Calculated properties

diamond cubic silicon (space group Fd-3m, #227), niobium interstitial defect (Nb_{i}), charge +2, spin 3/2, about Td symmetry, nucleus: Si with 4 Si at 2.35 to 2.36 Å, 6.1 Å from the atom with the most spin, mean of 24 alike
functional: DD-PBE0 on HSE06 geometries
remark: sensitive to the k-mesh
N↑ − N↓ in the atom's Voronoi cell: 0.009 electrons